First-principles data

K$_{2}$CaCeTe$_{4}$ [P2/m]
functional: r2SCAN+rVV10 shifted to the HSE06 gap
principal refractive index at 589 nm (axis inclined 29° to c): 2.81
index of refraction along b at a wavelength of 589 nm: 3.49
n (λ = 589 nm, E at 11° to a): 3.86

BaCa$_{2}$MgSi$_{2}$O$_{8}$ [P-3m1]
functional: r2SCAN shifted to the HSE06 gap
n$_{o}$(589 nm): 1.75
index of refraction along c at a wavelength of 589 nm: 1.80

CsTl$_{2}$Bi$_{2}$Cl$_{9}$ [P-3m1]
functional: r2SCAN shifted to the HSE06 gap with spin–orbit coupling
n$_{o}$(589 nm): 2.20
index of refraction along c at a wavelength of 589 nm: 2.24

HgAsP [P1]
functional: r2SCAN shifted to the HSE06 gap
index of refraction at 50° to the b-axis for a wavelength of 589 nm: 4.06
principal refractive index at 589 nm (axis inclined 33° to c): 4.20
principal refractive index at 589 nm (axis inclined 58° to c): 5.10

Sr$_{3}$V(BO$_{3}$)$_{3}$ [R-3]
functional: r2SCAN+U shifted to the HSE06 gap
n$_{o}$(589 nm): 1.76
index of refraction along c at a wavelength of 589 nm: 1.79

SmBO3 [P-1]
functional: r2SCAN shifted to the HSE06 gap
n (λ = 589 nm, E at 62° to a): 1.77
index of refraction at 32° to the b-axis for a wavelength of 589 nm: 1.85
n (λ = 589 nm, E at 30° to a): 1.87

RbCeHgTe3 [Cmcm]
functional: r2SCAN+rVV10 shifted to the HSE06 gap
n (E ∥ a, λ = 589 nm): 2.83
index of refraction along b at a wavelength of 589 nm: 2.68
index of refraction along c at a wavelength of 589 nm: 2.89

PbMgMn$_{2}$F$_{8}$ [Cmmm]
functional: r2SCAN+U shifted to the HSE06 gap
n (E ∥ a, λ = 589 nm): 1.57
index of refraction along b at a wavelength of 589 nm: 1.58
index of refraction along c at a wavelength of 589 nm: 1.60

Ba4Ga2Te2S5 [P4/mbm]
functional: r2SCAN+rVV10 shifted to the HSE06 gap
n$_{o}$(589 nm): 2.53
index of refraction along c at a wavelength of 589 nm: 2.63

SeS [P2$_{1}$2$_{1}$2$_{1}$]
functional: r2SCAN+rVV10 shifted to the HSE06 gap
n (E ∥ a, λ = 589 nm): 3.07
index of refraction along b at a wavelength of 589 nm: 2.94
index of refraction along c at a wavelength of 589 nm: 2.69

CdAl$_{2}$GeO$_{6}$ [C2/c]
functional: r2SCAN shifted to the HSE06 gap
n (λ = 589 nm, E at 5° to a): 1.73
index of refraction along b at a wavelength of 589 nm: 1.75
index of refraction at 589 nm almost perpendicular to the ab-plane: 1.80

LiPm2OsO6 [P21/c]
functional: r2SCAN shifted to the HSE06 gap
principal refractive index at 589 nm (axis inclined 5° to c): 2.25
n (λ = 589 nm, E at 36° to a): 2.30
index of refraction at 16° to the b-axis for a wavelength of 589 nm: 2.40

BiAs$_{2}$S$_{4}$ [P1]
functional: r2SCAN+rVV10 shifted to the HSE06 gap
index of refraction at 43° to the b-axis for a wavelength of 589 nm: 3.56
n (λ = 589 nm, E at 20° to a): 3.79
principal refractive index at 589 nm (axis inclined 46° to c): 4.18

orthorhombic Y$_{2}$Mo$_{3}$O$_{12}$ [Pbcn]
functional: r2SCAN shifted to the HSE06 gap
n (E ∥ a, λ = 589 nm): 1.79
index of refraction along b at a wavelength of 589 nm: 1.80
index of refraction along c at a wavelength of 589 nm: 1.80
observed: Y2Mo3O12 (phase not stated): refractive index = 2.03 (at 589 nm, in the basal plane), refractive index = 2.031 (at 589 nm, along c)

C$_{20}$H$_{14}$F$_{2}$N$_{2}$ [P2$_{1}$/c]
functional: r2SCAN+rVV10 shifted to the HSE06 gap
n (λ = 589 nm, E at 3° to a): 1.61
index of refraction along b at a wavelength of 589 nm: 1.90
index of refraction at 589 nm almost perpendicular to the ab-plane: 3.26

USe2O7 [P-1]
functional: r2SCAN+rVV10 shifted to the HSE06 gap
index of refraction at 41° to the b-axis for a wavelength of 589 nm: 1.84
index of refraction at 589 nm almost perpendicular to the ab-plane: 1.88
n (λ = 589 nm, E at 37° to a): 1.92

Cs$_{2}$NaInBi$_{2}$ [Ibam]
functional: r2SCAN+rVV10 shifted to the HSE06 gap
n (E ∥ a, λ = 589 nm): 3.52
index of refraction along b at a wavelength of 589 nm: 3.24
index of refraction along c at a wavelength of 589 nm: 4.05

CaAgTi(PO$_{4}$)$_{3}$ [R3c]
functional: r2SCAN shifted to the HSE06 gap
n$_{o}$(589 nm): 5.19
index of refraction along c at a wavelength of 589 nm: 5.39

TiF$_{4}$ [P2$_{1}$/c]
functional: r2SCAN+rVV10 shifted to the HSE06 gap
n (λ = 589 nm, E at 27° to a): 1.63
index of refraction along b at a wavelength of 589 nm: 1.64
principal refractive index at 589 nm (axis inclined 35° to c): 1.69

LiTlCdSe3 [Cm]
functional: r2SCAN+rVV10 shifted to the HSE06 gap
index of refraction along b at a wavelength of 589 nm: 2.94
n (λ = 589 nm, E at 25° to a): 3.02
principal refractive index at 589 nm (axis inclined 50° to c): 3.05

Al2TeSeCl2 [Cm]
functional: r2SCAN+rVV10 shifted to the HSE06 gap
principal refractive index at 589 nm (axis inclined 14° to c): 2.05
n (λ = 589 nm, E at 40° to a): 2.15
index of refraction along b at a wavelength of 589 nm: 2.26

Cs$_{2}$Cu(CO$_{3}$)$_{2}$ [C2/m]
functional: r2SCAN shifted to the HSE06 gap
principal refractive index at 589 nm (axis inclined 6° to c): 1.56
refractive index at 589 nm nearly normal to the bc plane: 1.62
index of refraction along b at a wavelength of 589 nm: 1.90

FeCmTeO$_{6}$ [P-31c]
functional: r2SCAN+U shifted to the HSE06 gap
n$_{o}$(589 nm): 2.06
index of refraction along c at a wavelength of 589 nm: 2.00

NaLiBa2Br6 [P21/c]
functional: r2SCAN+rVV10 shifted to the HSE06 gap
n (λ = 589 nm, E at 6° to a): 1.86
index of refraction at 589 nm almost perpendicular to the ab-plane: 1.86
index of refraction along b at a wavelength of 589 nm: 1.87

Cs$_{3}$Rb$_{2}$AuBi$_{2}$ [R-3m]
functional: r2SCAN shifted to the HSE06 gap with spin–orbit coupling
n$_{o}$(589 nm): 3.06
index of refraction along c at a wavelength of 589 nm: 4.05

K$_{2}$CaThS$_{4}$ [P2/m]
functional: r2SCAN+rVV10 shifted to the HSE06 gap
principal refractive index at 589 nm (axis inclined 34° to c): 2.12
index of refraction along b at a wavelength of 589 nm: 2.23
n (λ = 589 nm, E at 16° to a): 2.24

ZnInGaTe2Se2 [C2]
functional: r2SCAN+rVV10 shifted to the HSE06 gap
n (λ = 589 nm, E at 22° to a): 3.16
index of refraction along b at a wavelength of 589 nm: 3.16
principal refractive index at 589 nm (axis inclined 65° to c): 3.25

La$_{2}$OSeF$_{2}$ [R-3m]
functional: r2SCAN shifted to the HSE06 gap
n$_{o}$(589 nm): 2.16
index of refraction along c at a wavelength of 589 nm: 2.19

C4H12AuN [P4/nmm]
functional: r2SCAN+rVV10 shifted to the HSE06 gap
n$_{o}$(589 nm): 2.05
index of refraction along c at a wavelength of 589 nm: 2.03

(C$_{12}$H$_{14}$N$_{2}$)Br$_{2}$ [P-1]
functional: r2SCAN+rVV10 shifted to the HSE06 gap
n (λ = 589 nm, E at 55° to a): 1.65
index of refraction at 33° to the b-axis for a wavelength of 589 nm: 1.93
principal refractive index at 589 nm (axis inclined 31° to c): 1.95

Ag2PbRuCl8 [P-1]
functional: r2SCAN+rVV10 shifted to the HSE06 gap
principal refractive index at 589 nm (axis inclined 16° to c): 1.46
n (λ = 589 nm, E at 41° to a): 1.97
index of refraction at 47° to the b-axis for a wavelength of 589 nm: 2.07

NaRa$_{4}$CuO$_{4}$(CO$_{3}$)$_{2}$ [I-42m]
functional: r2SCAN shifted to the HSE06 gap
n$_{o}$(589 nm): 1.96
index of refraction along c at a wavelength of 589 nm: 1.84